Simulation summary

| compound | space group | case | method | result |
|---|---|---|---|---|
| B₄CO₄ | I4̄ | - | r2SCAN meta-GGA | volume 6.7 Å³/atom |
| alpha-Sn | - | Mo at a substitutional site, substitution level 1/32 | HSE06 hybrid DFT | net spin moment of the cell 2.002 μB; largest spin moment on one atom 2.126 μB |
| Re₂Mo₂S₅Te₃ | Pm | - | r2SCAN+rVV10 | lattice constant a 5.704 Å; lattice constant b 3.248 Å; lattice constant c 13.33 Å |
| Ni₃Rh₂ | - | (0001)-oriented film, parent-cubic {111} orientation, with a thickness of about 10 Å | HISS | theoretical band gap 0.00 eV |